First-principles data

* SrCaSi (F-43m): HSE wavenumber of the lowest-lying optical phonon at the Brillouin zone centre (negative if imaginary) 158.6 cm⁻¹
* rhombohedral As1 Bi3 Se6 (R3m): r2SCAN+D3(BJ) wavenumber of the lowest-lying optical phonon at the Brillouin zone centre (negative if imaginary) -28.61 cm⁻¹
* hexagonal Al1 C2 Ge1 Ti4 (P-6m2): GGA-PBEsol wavenumber of the lowest-lying optical phonon at the Brillouin zone centre (negative if imaginary) 104.1 cm⁻¹, basal-plane ρ<sub>e</sub>-ph at 300 K 14.33 μΩ-cm, c-axis electron-phonon resistivity at 300 K 27.13 μΩ-cm, λ<sub>e</sub>-ph 0.214, electron mean free path (EMFP) at 300 K 10.92 nm
* orthorhombic Be1 Cd1 Se1 Te1 (Pmm2), +1.5% biaxial strain in the (100) plane: HSE wavenumber of the lowest-lying optical phonon at the Brillouin zone centre (negative if imaginary) 69.17 cm⁻¹
* orthorhombic Cd5 Pt1 (Cmmm), on the lattice of PtAu5: HSE wavenumber of the lowest-lying optical phonon at the Brillouin zone centre (negative if imaginary) 93.57 cm⁻¹
* cubic Se1 V3 (Pm-3n): PET-OMat-S (machine-learned potential) wavenumber of the lowest-lying optical phonon at the Brillouin zone centre (negative if imaginary) 144.7 cm⁻¹
* hexagonal Ba2 Ga3 Si1 (P6/mmm), -3% biaxial strain in the (11-20) plane: HSE wavenumber of the lowest-lying optical phonon at the Brillouin zone centre (negative if imaginary) 63.36 cm⁻¹
* orthorhombic S1 Se1 Si1 (Cmmm), at 8 GPa: r2SCAN+D3(BJ) wavenumber of the lowest-lying optical phonon at the Brillouin zone centre (negative if imaginary) 63.49 cm⁻¹
* cubic ordered Cd<sub>0.25</sub>Hg<sub>0.75</sub>S (P-43m): PET-MAD-S 1.6 (machine-learned potential) wavenumber of the lowest-lying optical phonon at the Brillouin zone centre (negative if imaginary) 12.88 cm⁻¹
* tetragonal Co2 Cu1 Nb1 (P4/mmm), on the lattice of NbRh2Cu: HSE (remark: doubtful) wavenumber of the lowest-lying optical phonon at the Brillouin zone centre (negative if imaginary) 85.72 cm⁻¹
* hexagonal C1 In1 Mo1 Ta1 (P-6m2): GGA-PBEsol wavenumber of the lowest-lying optical phonon at the Brillouin zone centre (negative if imaginary) 59.23 cm⁻¹, basal-plane ρ<sub>e</sub>-ph at 300 K 22.99 μΩ-cm, c-axis electron-phonon resistivity at 300 K 129.0 μΩ-cm, λ<sub>e</sub>-ph 0.528, electron mean free path (EMFP) at 300 K 4.429 nm
* cubic Ge1 Re1 Rh1 Ru1 (F-43m): GGA-PBEsol wavenumber of the lowest-lying optical phonon at the Brillouin zone centre (negative if imaginary) -148.3 cm⁻¹
* rhombohedral ordered ZnSe<sub>0.25</sub>Te<sub>0.75</sub> (R3m): PET-OMAD-S (machine-learned potential) wavenumber of the lowest-lying optical phonon at the Brillouin zone centre (negative if imaginary) 34.07 cm⁻¹, Tr(κ<sub>L</sub>)/3 at 300 K 9.611 W m-1 K-1, κ<sub>L</sub> perpendicular to c at 300 K 9.807 W m-1 K-1, lattice thermal conductivity (κ<sub>xx</sub> + κ<sub>yy</sub> + κ<sub>zz</sub>)/3 at 300 K with one isotope per element 9.950 W m-1 K-1
* α-Si3N4 (P31c), +4.5% biaxial strain in the (11-20) plane, other dimensions held: r²SCAN wavenumber of the lowest-lying optical phonon at the Brillouin zone centre (negative if imaginary) 213.2 cm⁻¹, mean clamped-ion dielectric constant 4.161, zero-frequency electronic refractive index (directional average) 2.040 [expt.: unstrained Si3N4 (amorphous): electronic permittivity 4.2; unstrained Si3N4 (α, P31c): refractive index 2.1 (single crystal)]
* rhombohedral I6 K1 La1 Tl2 (R3): WC wavenumber of the lowest-lying optical phonon at the Brillouin zone centre (negative if imaginary) 22.91 cm⁻¹
* cadmium tin diphosphide chalcopyrite, +3% shear strain between [110] and [001]: r²SCAN wavenumber of the lowest-lying optical phonon at the Brillouin zone centre (negative if imaginary) 59.66 cm⁻¹